Q: What does HSE06+D3 give for Be2AsI [I-42d, no. 122]?
A: The V/N is 19.7 Å³/atom.

Q: What does r²SCAN give for the (0001) surface of HgTiTe2 [P63/mmc]?
A: The specific surface energy is 0.09 J/m^2.

Q: What does VASP (r2SCAN) give for Cd-doped InP (1×10¹⁵ cm⁻³) under +0.5% strain (remark: the next with an even envelope)?
A: The spacing to the next energy level is 23.5 meV.

Task: estimate the r2SCAN+rVV10 result for LiBiMgCl6 [P312, no. 149].
Answer: computed lowest direct bandgap 4.05 eV

Q: What does r²SCAN give for NpTe2 [P4/nmm, no. 129]?
A: The formation energy is -1.26 eV/atom.

Q: What does RPBE with the computational hydrogen electrode give for +2% strained Rh(111) with a surface layer of Pt?
A: The overpotential for ORR is 0.423 V.

Q: What does r2SCAN+rVV10 give for BaCdOSe [P6_3mc, no. 186]?
A: The shallow-acceptor binding energy (hydrogenic effective-mass model) is 188.76 meV, the orbit radius of an acceptor-bound hole in the hydrogenic model is 3.8 angstrom, the shallow-donor binding energy in the hydrogenic effective-mass approximation is 32.79 meV, the donor Bohr radius is 20.5 angstrom and the static dielectric constant for point-charge screening is 10.7.

Task: estimate the VASP (PBEsol) result for zinc-doped GaAs with a dopant concentration of 10^20.6 cm⁻³, annealed at 400 °C after growth at 700 °C, an anion share of 0.38 and a hydrogen partial pressure of 10^−1 bar.
Answer: log10 of the hole concentration in cm⁻³ 20.60

Q: What does DD-RSH-CAM give for PbMgGe2Cl14 [P-31c, no. 163] (against: Si)?
A: The computed electronic band gap from the dielectric-dependent range-separated hybrid DD-RSH-CAM is 5.01 eV.

Q: What does r²SCAN give for BaAcAl4H [P3m1]?
A: The magnetic moment is 0.00 μB per atom.

Q: What does r²SCAN give for a (20-1) slab of Hf3Cu4Sn4 [C2/m, no. 12] (remark: on (20−1), with the saddle 0.30 eV below the gas)?
A: The energy barrier for dissociating gaseous NH3 on the surface (r²SCAN) is 0.00 eV.

Q: What does VASP (PBEsol with hybrid band edges) give for 350 °C-annealed GaSb with an AlSb content of 40% and zinc doping of 10^19.1 cm⁻³ (growth conditions: 520 °C, anion share 0.5, 10^−3 bar hydrogen)?
A: The log10 of the hole concentration in cm⁻³ is 19.10, the log10 of the compensating charge concentration in cm⁻³ is 14.63, the log10 of the solubility limit in cm⁻³ is 19.79 and the supersaturation Δμ is -0.241 eV.